DFT results

Compound, Space group, Case, Method, Remark, Result, measured
B2H6, P21/c, -, r²SCAN+rVV10, -, vibrational free energy (50 K) 218 meV/atom; vibrational free energy (100 K) 217 meV/atom; vibrational free energy (200 K) 210 meV/atom; vibrational free energy (298 K) 200 meV/atom; vibrational free energy (600 K) 153 meV/atom; vibrational free energy (1000 K) 55 meV/atom, -
LaIrO3, Pnma, holes, r²SCAN + SOC, "The undoped crystal's own electrons and holes change the coefficient by 10 μV/K or more up to 10¹⁹ per cm³ at 900 K, and the second set's often at heavier doping and lower temperature too. Those values hang on the gap, and on giving electrons and holes the same relaxation time. r2SCAN usually makes a gap too narrow. HSE06 gives these bands a gap of 2.16 eV", highest power factor over relaxation time (300 K) 6.9 ×10¹⁰ W/(m K² s); highest power factor over relaxation time (600 K) 19 ×10¹⁰ W/(m K² s); highest power factor over relaxation time (900 K) 25 ×10¹⁰ W/(m K² s), -
monoclinic MgS₄Sb₂, C2/m, at 300 K, r²SCAN+rVV10, -, median speed (heat carriers along the worst direction) 1.2 km/s; median lifetime (heat carriers along the worst direction) 18 ps, -
trigonal CoO₆TeY, P-31c, at 300 K, r²SCAN+U, -, lattice thermal conductivity 14 W/(m K); isotopically pure lattice thermal conductivity 14 W/(m K); lattice thermal conductivity in 100 nm grains 8.5 W/(m K); lattice thermal diffusivity 5.7 mm²/s; isochoric heat capacity 2.50 MJ/(m³ K); heat capacity weighted anharmonic linewidth percent of frequency 0.71, -
SrMg12, I4/mmm, -, r²SCAN, -, superconducting temperature at other mu star (0.10) 0.00 K; superconducting temperature at other mu star (0.16) 0.00 K, -
cubic manganese chromium oxide MnCr₂O₄, Fd-3m, at 600 K, r²SCAN+U, -, cubic forces at classical thermal displacements percent of harmonic 21; four phonon percent of heat carrying phonons scattering 7; tunnelling percent of conductivity 4, -
MgGaRhO4, Imma, electrons, r²SCAN + SOC, "The undoped crystal's own electrons and holes change the coefficient by 10 μV/K or more up to 10¹⁸ per cm³ at 900 K, and the second set's often at heavier doping and lower temperature too. Those values hang on the gap, and on giving electrons and holes the same relaxation time. r2SCAN usually makes a gap too narrow. HSE06 gives these bands a gap of 2.60 eV", Seebeck coefficient at 600 K (doping 1e+18 per cm³) -521 μV/K; Seebeck coefficient at 600 K (doping 1e+19 per cm³) -326 μV/K; Seebeck coefficient at 600 K (doping 1e+20 per cm³) -161 μV/K; Seebeck coefficient at 600 K (doping 1e+21 per cm³) -97 μV/K, -
HgIn4P4S, R3m, at 600 K, r²SCAN+rVV10, -, frequency below which heat is carried in 100 nm grains (50%) 69 cm-1; frequency below which heat is carried in 100 nm grains (90%) 137 cm-1, -
rhombohedral NaNbO₃, R3c, -, r²SCAN, -, largest longitudinal e 5.66 C/m²; largest longitudinal d 85.1 pC/N; largest shear d 171 pC/N; size of hydrostatic d 13.9 pC/N; largest longitudinal g 93.9 mV m/N; largest thickness coupling k2 36.8 %, -
triclinic bismuth vanadium oxide Bi₄V₂O₁₁, P-1, -, r²SCAN, -, electronic permittivity 5.56; ionic permittivity 36.9; refractive index 2.36; birefringence 0.057; reflectance below the gap 0.164; electronic polarisability 35.9 Å³ per formula unit, "Bi2VO5.5 (alloy): refractive index 2.4 (film, at 532 nm)"
orthorhombic strontium zinc hafnium nitride SrZnHf₂N₄, Cmcm, -, r²SCAN, -, electronic permittivity 7.80; ionic permittivity 64.7; refractive index 2.79; birefringence 0.200; reflectance below the gap 0.223; electronic polarisability 17.2 Å³ per formula unit, -
monoclinic manganese gallium iridium oxide MnGaIrO₆, C2/c, -, r²SCAN+U, without LO-TO splitting, top optical phonon 687 cm⁻¹, -
tetragonal Al₂SeSi, I-42d, -, r²SCAN, -, powder d 35.5 pm/V; largest d with pump and harmonic polarised alike 48.5 pm/V; Miller ratio 0.071 pm/V, -
rhombohedral AsLaSrTe, R3m, at 300 K, r²SCAN+rVV10, -, lattice thermal conductivity 6.7 W/(m K); isotopically pure lattice thermal conductivity 6.8 W/(m K); lattice thermal conductivity in 100 nm grains 4.7 W/(m K); lattice thermal diffusivity 5.5 mm²/s; isochoric heat capacity 1.22 MJ/(m³ K); heat capacity weighted anharmonic linewidth percent of frequency 0.63, -
trigonal yttrium silver sulfide YAgS₂, P3m1, -, r²SCAN, -, static permittivity 13.4, -
tetragonal silver gallium sulfide AgGa₅S₈, P-42m, at 600 K, r²SCAN, -, lattice thermal conductivity (a) 2.3 W/(m K); lattice thermal conductivity (b) 2.3 W/(m K); lattice thermal conductivity (c) 0.66 W/(m K), -
Ca5Al2Sb6, Pbam, holes, r²SCAN + SOC, "The undoped crystal's own electrons and holes change the coefficient by 10 μV/K or more up to 10¹⁹ per cm³ at 600 K and up to 10²⁰ at 900 K, and the second set's often at heavier doping and lower temperature too. Those values hang on the gap, and on giving electrons and holes the same relaxation time. r2SCAN usually makes a gap too narrow. HSE06 gives these bands a gap of 0.55 eV", Seebeck coefficient at 300 K (doping 1e+18 per cm³) 513 μV/K; Seebeck coefficient at 300 K (doping 1e+19 per cm³) 321 μV/K; Seebeck coefficient at 300 K (doping 1e+20 per cm³) 141 μV/K; Seebeck coefficient at 300 K (doping 1e+21 per cm³) 8 μV/K, -
orthorhombic BS₃Sm, Pna2₁, -, r²SCAN, -, vibrational free energy (50 K) 55 meV/atom; vibrational free energy (100 K) 52 meV/atom; vibrational free energy (200 K) 37 meV/atom; vibrational free energy (298 K) 14 meV/atom; vibrational free energy (600 K) -95 meV/atom; vibrational free energy (1000 K) -296 meV/atom, -
orthorhombic magnesium molybdenum nitride Mg₃MoN₄, Pmn2₁, -, r²SCAN, -, largest Pockels coefficient 1.04 pm/V; largest n3r 11.5 pm/V; largest n3r over the permittivity along the field 1.15 pm/V, -
rhombohedral strontium tantalum oxide Sr₃Ta₂O₈, R-3m, -, r²SCAN, has imaginary modes; without LO-TO splitting, top optical phonon 902 cm⁻¹, -
monoclinic magnesium tantalum nitride Mg₂TaN₃, C2/m, -, r²SCAN, -, electronic permittivity 7.31; ionic permittivity 50.5; refractive index 2.70; birefringence 0.362; reflectance below the gap 0.212; electronic polarisability 10.1 Å³ per formula unit, -
rhombohedral nickel zirconium tin oxide Ni₂ZrSnO₆, R3, -, r²SCAN+U and HSE06, -, electronic permittivity 4.33; ionic permittivity 9.37; refractive index 2.08; birefringence 0.027; reflectance below the gap 0.123; electronic polarisability 14.1 Å³ per formula unit, -
Fe3O4, Imma, Fe 2p3/2 core level, r²SCAN+U, -, binding energy from the valence band top 710.53 eV, -
orthorhombic manganese scandium indium selenide MnScInSe₃, Cmcm, -, r²SCAN+rVV10, has imaginary modes; without LO-TO splitting, top optical phonon 286 cm⁻¹, -
monoclinic AsCa₂O₇P, Cm, -, r²SCAN, signs depend on the cell's orientation, second-harmonic coefficient (d11) 1.25 pm/V; second-harmonic coefficient (d31) 0.30 pm/V; second-harmonic coefficient (d33) -0.29 pm/V; second-harmonic coefficient (d12) -0.11 pm/V; second-harmonic coefficient (d13) -0.03 pm/V; second-harmonic coefficient (d32) 0.01 pm/V, -
rhombohedral O₆Rb₂TeTi, R3, at 600 K, r²SCAN, -, median speed (heat carriers along the best direction) 2.1 km/s; median lifetime (heat carriers along the best direction) 3.6 ps, -
rhombohedral strontium erbium rhodium oxide Sr₃ErRhO₆, R-3c, at 300 K, r²SCAN, -, frequency below which heat is carried in 100 nm grains (50%) 81 cm-1; frequency below which heat is carried in 100 nm grains (90%) 198 cm-1, -
Pt2Se3S, P-3m1, at 600 K, r²SCAN+rVV10, -, median speed (heat carriers along the worst direction) 0.68 km/s; median lifetime (heat carriers along the worst direction) 28 ps, -
monoclinic chromium titanium sulfide CrTi₂S₆, C2/m, at 300 K, r²SCAN+rVV10, -, median free path (heat carriers) 52 nm; median speed (heat carriers) 3.5 km/s; median lifetime (heat carriers) 13 ps, -
monoclinic AsP₂Sb, Cm, at 300 K, r²SCAN+rVV10, -, frequency below which heat is carried (50%) 51 cm-1; frequency below which heat is carried (90%) 119 cm-1, -
4H-NbSe2, P-6m2, -, r²SCAN+rVV10, -, mean phonon frequency (Nb) 175 cm-1; mean phonon frequency (Se) 166 cm-1, -
alpha-Na₂S₂, P-62m, conduction-band electrons, HSE06 + SOC, -, Seebeck coefficient at 300 K (doping 1e+18 per cm³) -485 μV/K; Seebeck coefficient at 300 K (doping 1e+19 per cm³) -292 μV/K; Seebeck coefficient at 300 K (doping 1e+20 per cm³) -132 μV/K; Seebeck coefficient at 300 K (doping 1e+21 per cm³) -69 μV/K, -